Calculated properties

HSE06 gives a S$_{O}$ center in beta-gallium sesquioxide (space group C2/m) (on the O site with 3 Ga neighbours at a mean 1.91 Å, net spin 1 μB at charge +3 and 0 μB at charge +2) (remark: one charge is never the lowest (negative U); the host also self-traps holes; such barriers missed their lab check, and real ones can be far lower) a classical hole trapping barrier from configuration-coordinate potential energy curves, defect charge +2 before capture of 0.07 eV and a Marcus barrier for hole capture in charge state +2 of 0.08 eV.

HSE06 predicts that a Hg$_{In}$ center in cubic diindium trioxide (on the In site with 6 O neighbours at a mean 2.19 Å, net spin 1 μB at charge 0 and 0 μB at charge -1) (remark: the host also self-traps holes; from an extrapolated curve; such barriers missed their lab check, and real ones can be far lower) has a classical hole trapping barrier from configuration-coordinate potential energy curves, defect charge -1 before capture of 0.27 eV.